Computed values

HSE06 predicts that Br$_{3}$Cl$_{3}$Cs$_{2}$MnTl [I4/mmm] has a computed minimum direct band gap of 1.58 eV, a crystallographic density D$_{x}$ of 4.23 g/cm³ and an energy above the lowest-energy combination of other phases of 55 meV atom⁻¹. r2SCAN predicts that AgAlO$_{2}$ (silver aluminum oxide) [P6$_{3}$/mmc] has a formation energy per atom of -2.18 eV/atom. r2SCAN predicts that TaSi [Cmcm] has a crystallographic density D$_{x}$ of 11.48 g/cm³, an energy above the lowest-energy combination of other phases of 139 meV atom⁻¹, an E$_{coh}$ per atom of 6.75 eV/atom and a density of states at the Fermi level of 0.47 per eV per atom. r2SCAN gives YFeB [P4/nmm] a crystallographic density D$_{x}$ of 5.41 g/cm³, an energy above the lowest-energy combination of other phases of 14 meV atom⁻¹, an E$_{coh}$ per atom of 5.31 eV/atom and a density of states at the Fermi level of 0.58 per eV per atom.